First-principles data

Calculations on SnS (dopant: Na, doping density: 10^17/cm³, growth: 300 °C at anion share 1) with VASP (PBEsol with hybrid band edges) (remark: in holes, at the solubility limit) yield a log10 of the doping limit in cm⁻³ of 19.70.
With VASP (PBEsol with hybrid band edges), we obtain for GaAs with 25% AlAs, doped with 10^18.65 cm⁻³ Cd and 10^16.5 cm⁻³ Se, grown at 400 °C with anion share 0.39 (remark: in holes, at the solubility limit) a log10 of the doping limit in cm⁻³ of 15.66.
With VASP (PBEsol with hybrid band edges), we obtain for WSe2, doped with 10^18 cm⁻³ Ta, grown at 1100 °C with anion share 0.1 (remark: in holes, at the solubility limit) a log10 of the doping limit in cm⁻³ of 20.84.
With VASP (PBEsol), we obtain for SnSe (dopant: Li, doping density: 10^19/cm³, growth: 500 °C at anion share 1) (remark: in holes, at the solubility limit) a log10 of the doping limit in cm⁻³ of 20.45.
With our DFT code (r²SCAN), we obtain for InAs with 47% GaAs, doped with 10^16.6 cm⁻³ Zn, grown at 500 °C with anion share 1 (remark: in holes, at the solubility limit) a log10 of the doping limit in cm⁻³ of 19.42.
Calculations on aluminum-doped 4H-SiC with a doping concentration of 10^18.7 cm⁻³, grown at 1700 °C and anion share 1 with VASP (PBEsol with hybrid band edges) (remark: in holes, at the solubility limit) yield a log10 of the doping limit in cm⁻³ of 17.19.
Calculations on MoSe2, doped with 10^20.7 cm⁻³ Ta and 10^16.3 cm⁻³ O, grown at 1100 °C with anion share 0 and 10^−4 bar of hydrogen, annealed at 675 °C with our DFT code (r²SCAN) (remark: in holes, at the solubility limit) yield a log10 of the doping limit in cm⁻³ of 20.98.
With our DFT code (r²SCAN), we obtain for Ge with 25% Si, doped with 10^19.4 cm⁻³ Al, grown at 850 °C with 10^−1.5 bar of hydrogen, annealed at 650 °C (remark: in holes, at the solubility limit) a log10 of the doping limit in cm⁻³ of 20.63.